Simulation summary

| Crystal | Case | Theory | Remark | Energy of the transition state relative to the neutral dangling bond alone, H2 in the gas and an electron at the conduction edge of Si [eV] |
|---|---|---|---|---|
| near-interface Si dangling bond with two O and one Si back-bonds at SiO₂ on Si(111) | 1.4 Å into the amorphous SiO2 from interface 1, total charge -1, reaction: Si-H + H in a bond of the channel → bare Si + H2 | r2SCAN | one path at one site in one model; the bonds that change differ from those named; a lower spin state wasn't relaxed; the same calculation in HSE06 missed its lab check | 0.91 |